Computed values

Calculations on the gas-phase reaction between RhH(CO)₄ and atomic O yielding Rh(CO)₄ and OH by abstraction with PBE0-D3(BJ)//ωB97X-D3(BJ) (remark: the same calculation in ωB97M-V missed its lab check on activation energies; a lower saddle may exist) yield an activation enthalpy at 298 K (from separated reactants, triplet path) of -9.3 kJ/mol. With r²SCAN-D4//ωB97X-D3(BJ), we obtain for the gas-phase proton-transfer reaction Al(CH₃)₂Cl + PH₃ → Al(CH₃)(PH₂)Cl + CH₄ (remark: the same calculation in ωB97M-V missed its lab check on activation energies) an activation enthalpy at 298 K (from separated reactants, singlet path) of 67.7 kJ/mol. With PW6B95-D3(BJ)//ωB97X-D3(BJ), we obtain for the gas-phase ligand exchange ReF6 + SiH2Cl2 → ReHF5 + SiHCl2F (remark: not checked against measurements; strong spin-orbit coupling is left out) an activation enthalpy at 298 K (from separated reactants, doublet path) of 69.8 kJ/mol. With PBE0-D3(BJ)//ωB97X-D3(BJ), we obtain for the gas-phase oxidative addition Ir(CH2CHCH2)(CO)3 + CH3OH → IrH(CH2CHCH2)(CH3O)(CO)3 (remark: the same calculation in ωB97M-V missed its lab check on activation energies) an activation enthalpy at 298 K (from separated reactants, singlet path) of 192.6 kJ/mol. With r²SCAN-D4//ωB97X-D3(BJ), we obtain for gas-phase protolytic ligand exchange between TaBr₅ and HN(CH₃)₂ forming Ta(N(CH₃)₂)Br₄ and HBr (remark: the same calculation in ωB97M-V missed its lab check on activation energies; part of the path wasn't followed, so the barrier may be higher) an activation enthalpy at 298 K (from separated reactants, singlet path) of 25.3 kJ/mol. With PBE0-D3(BJ)//ωB97X-D3(BJ), we obtain for gas-phase protolytic ligand exchange between MoF₅ and HN(CH₃)₂ forming Mo(N(CH₃)₂)F₄ and HF (remark: the same calculation in ωB97M-V missed its lab check on activation energies) an activation enthalpy at 298 K (from separated reactants, doublet path) of -19.1 kJ/mol. With r²SCAN-D4//ωB97X-D3(BJ), we obtain for the gas-phase reaction Ru(cyclo[CHCHCHCHN])(EtCp) + C6H5OH → Ru(OC6H5)(cyclo[CHCHCHCHN]) + EtCpH (second reactant: a molecular model of a phenolic hydroxyl; surface modeled: an oxidised carbon mask, or a resist; EtCpH: 1-ethylcyclopentadiene) (remark: not checked against measurements; the saddle lies below the separated products; part of the path wasn't followed, so the barrier may be higher) an activation enthalpy at 298 K (from separated reactants, singlet path) of 151.3 kJ/mol. With PBE0-D3(BJ)//ωB97X-D3(BJ), we obtain for the gas-phase protolysis In(CH3)3 + H2O2 → In(CH3)2(OOH) + CH4 (remark: the same calculation in ωB97M-V missed its lab check on activation energies) an activation enthalpy at 298 K (from separated reactants, singlet path) of 21.2 kJ/mol. Calculations on Al(CH₃CH(CH₃)O)(CH₃)I(g) + HI(g) → Al(CH₃CH(CH₃)O)I2(g) + CH₄(g) with ωB97M-V//ωB97X-D3(BJ) (remark: this method missed its lab check on activation energies) yield an activation enthalpy at 298 K (from separated reactants, singlet path) of 32.3 kJ/mol. With r²SCAN-D4//ωB97X-D3(BJ), we obtain for the addition MoO₂(acac)2(g) + CH₃OH(g) → MoO(CH₃O)(acac)2(OH)(g) (acac: acetylacetonate) (remark: not checked against measurements; part of the path wasn't followed, so the barrier may be higher) an activation enthalpy at 298 K (from separated reactants, singlet path) of 65.3 kJ/mol. With PW6B95-D3(BJ)//ωB97X-D3(BJ), we obtain for the gas-phase proton-transfer reaction Ta(CH₃)₃Cl₂ + HCOOH → Ta(HCOO)(CH₃)₂Cl₂ + CH₄ (remark: the same calculation in ωB97M-V missed its lab check on activation energies) an activation enthalpy at 298 K (from separated reactants, singlet path) of 7.3 kJ/mol. Calculations on the gas-phase proton-transfer reaction SiH₂ClCH₃ + H₂ → SiH₃Cl + CH₄ with PBE0-D3(BJ)//ωB97X-D3(BJ) (remark: the same calculation in ωB97M-V missed its lab check on activation energies) yield an activation enthalpy at 298 K (from separated reactants, singlet path) of 255.9 kJ/mol. With ωB97M-V//ωB97X-D3(BJ), we obtain for the homogeneous gas reaction in which TiH₂F₂ and SiH₄ swap ligands to yield TiH₃F and SiH₃F (remark: not checked against measurements; the saddle lies below the separated products) an activation enthalpy at 298 K (from separated reactants, singlet path) of 82.9 kJ/mol. With ωB97M-V//ωB97X-D3(BJ), we obtain for the gas-phase oxidative addition Ir(Me-amd)(CO)2 + Si2H6 → Ir(Me-amd)(SiH3)2(CO)2 (Me-amd: N,N'-dimethylacetamidinate) (remark: this method missed its lab check on activation energies) an activation enthalpy at 298 K (from separated reactants, singlet path) of 37.5 kJ/mol.